Task: estimate the DD-RSH-CAM result for a Sc self-interstitial in O$_{6}$Sc$_{2}$W in P4$_{2}$/mnm, no. 136 (remark: further charges may be stable).
Answer: transition level above valence band (+3/+2) 3.45 eV, transition level below conduction band (+3/+2) 1.42 eV, transition level above valence band (+2/+1) 4.07 eV and transition level below conduction band (+2/+1) 0.80 eV

Q: What does r2SCAN give for C on Ga's site next to C on Ga's site in wurtzite GaN in P63mc?
A: The transition level above valence band (+3/+2) is -0.27 eV, the transition level above valence band (+2/+1) is 1.86 eV, the transition level above valence band (+1/0) is 2.07 eV, the transition level above valence band (0/-1) is 2.19 eV and the transition level above valence band (-1/-2) is 2.47 eV.

Q: What does r2SCAN with HSE06 band edges give for a Si dopant on an Al site in Al$_{2}$B$_{2}$BaO$_{7}$ in R32, no. 155?
A: The transition level above valence band (+1/0) is 4.99 eV and the transition level below conduction band (+1/0) is 1.39 eV.

Task: estimate the r2SCAN with HSE06 band edges result for antisite Mg on the Sc sublattice in spinel MgSc$_{2}$Se$_{4}$ in Fd$\bar{3}$m, no. 227 (remark: further charges may be stable).
Answer: transition level above valence band (0/-1) 0.17 eV and transition level below conduction band (0/-1) 1.86 eV

Q: What does r2SCAN+rVV10 with HSE06 band edges give for an interstitial H atom in BaCaP$_{2}$Zn in Cmc2$_{1}$, no. 36?
A: The transition level above valence band (+1/-1) is 0.80 eV and the transition level below conduction band (+1/-1) is 0.40 eV.

Task: estimate the PBE0 result for a vacant N site next to a Si dopant on an Al site in wurtzite AlN (remark: Si_Al–v_N(-4) may not be converged).
Answer: transition level above valence band (-3/-4) 5.87 eV

Task: estimate the DD-RSH-CAM result for antisite S on the Ge sublattice in GePdS$_{3}$ in C2/m, no. 12 (remark: further charges may be stable).
Answer: transition level above valence band (+1/0) 1.28 eV and transition level below conduction band (+1/0) 1.45 eV

Q: What does r2SCAN with HSE06 band edges give for a vacant Si site in BaF$_{2}$O$_{7}$Si$_{2}$Y$_{2}$ in P$\bar{1}$, no. 2 (site 2i at 0.27 0.93 0.22) (remark: further charges may be stable)?
A: The transition level above valence band (+2/+1) is 0.64 eV, the transition level below conduction band (+2/+1) is 6.29 eV, the transition level above valence band (+1/0) is 1.75 eV, the transition level below conduction band (+1/0) is 5.18 eV, the transition level above valence band (0/-2) is 2.71 eV and the transition level below conduction band (0/-2) is 4.22 eV.

Task: estimate the r2SCAN result for an O self-interstitial next to a Ti dopant on a Ga site in beta-Ga$_{2}$O$_{3}$.
Answer: transition level above valence band (+2/+1) -0.16 eV and transition level above valence band (+1/-1) 1.54 eV

Task: estimate the r2SCAN+rVV10 with HSE06 band edges result for a Eu dopant on a Ca site in rock salt CaSe in Fm$\bar{3}$m, no. 225.
Answer: transition level above valence band (+1/0) 0.88 eV and transition level below conduction band (+1/0) 2.08 eV

Q: What does HSE06 give for C on Al's site next to a vacancy of Al in α-Al2O3 in R-3c (remark: C_Al–v_Al(-5) may not be converged; the host may rearrange around C_Al–v_Al(-7); C_Al–v_Al(-7) may not be converged)?
A: The transition level above valence band (-5/-7) is 7.10 eV and the transition level below conduction band (-5/-7) is 1.00 eV.

Q: What does r2SCAN+rVV10 with HSE06 band edges give for antisite Se on the P sublattice in AgIn$_{2}$PSe$_{2}$ in I$\bar{4}$m2, no. 119?
A: The transition level above valence band (+1/0) is 0.85 eV and the transition level below conduction band (+1/0) is 0.01 eV.